Simulation summary

According to HSE06@PBE, GaIn5Se6 in Cm, no. 8 has a calculated band gap E_g of 1.1 eV. At the HSE06@PBE level, cubic aluminum antimonide(110) surface (13.2 Å slab) shows a calculated band gap E_g of 1.3 eV. In the lab, bulk AlSb (zincblende, F-43m) shows a band gap of 1.6 eV (0 K).